Computed values

r2SCAN+rVV10 shifted to the HSE06 gap gives C8H12ClN3O (P-1) a 589 nm refractive index along an indicatrix axis inclined at 45° to b of 1.62, a n (λ = 589 nm, E at 47° to c) of 1.77 and a n (λ = 589 nm, E at 49° to c) of 1.93.
r2SCAN+U shifted to the HSE06 gap predicts that strontium cobalt oxide (SrCo6O11) (P6_3/mmc) has an ordinary-ray index of refraction at a wavelength of 589 nm of 3.83 and a refractive index along the c axis at 589 nm of 3.81.
r2SCAN shifted to the HSE06 gap predicts that Na2SnS2F2 (C2/m) has a refractive index at 589 nm for light polarized at 57° to a of 1.78, a n (λ = 589 nm, E at 26° to c) of 2.06 and a n (E ∥ b, λ = 589 nm) of 2.17.
r2SCAN+rVV10 shifted to the HSE06 gap gives MoOCl4 (P-1) a n (λ = 589 nm, E at 25° to c) of 2.12, a 589 nm refractive index along an indicatrix axis inclined at 44° to b of 2.67 and a refractive index at 589 nm for light polarized at 34° to a of 2.90.
r2SCAN shifted to the HSE06 gap predicts that BaCu2S2 (I4/mmm) has an ordinary-ray index of refraction at a wavelength of 589 nm of 2.75 and a refractive index along the c axis at 589 nm of 3.11.
r2SCAN+rVV10 shifted to the HSE06 gap predicts that C8H11Br3Ti (P-1) has a refractive index at 589 nm for light polarized at 48° to a of 1.90, a 589 nm refractive index along an indicatrix axis inclined at 6° to b of 1.94 and a n (λ = 589 nm, E at 39° to c) of 1.94.
r2SCAN+U shifted to the HSE06 gap predicts that Ce1 K1 Mn1 O6 W1 (R3m) has an ordinary-ray index of refraction at a wavelength of 589 nm of 2.20 and a refractive index along the c axis at 589 nm of 2.25.
r2SCAN shifted to the HSE06 gap + spin-orbit coupling gives Ag2 Cl6 Sb1 Tl1 (R-3) an ordinary-ray index of refraction at a wavelength of 589 nm of 2.25 and a refractive index along the c axis at 589 nm of 2.29.
r2SCAN+rVV10 shifted to the HSE06 gap predicts that thallium indium chloride (Tl2InCl3) (Cmcm) has a refractive index at 589 nm for light polarized along a of 2.38, a n (E ∥ b, λ = 589 nm) of 2.36 and a refractive index along the c axis at 589 nm of 2.35.
r2SCAN shifted to the HSE06 gap predicts that Cs2RbHgH5 (I4/mcm) has an ordinary-ray index of refraction at a wavelength of 589 nm of 1.84 and a refractive index along the c axis at 589 nm of 1.86.
r2SCAN shifted to the HSE06 gap gives calcium magnesium nitride (Ca7Mg2N6) (C2/m) a n (E ∥ b, λ = 589 nm) of 2.44, a refractive index at 589 nm for light polarized at 31° to a of 2.51 and a n (λ = 589 nm, E at 27° to c) of 2.68.
r2SCAN+U shifted to the HSE06 gap predicts that sodium cobalt chromium oxide (Na3CoCr3O8) (R-3m) has an ordinary-ray index of refraction at a wavelength of 589 nm of 2.60 and a refractive index along the c axis at 589 nm of 2.07.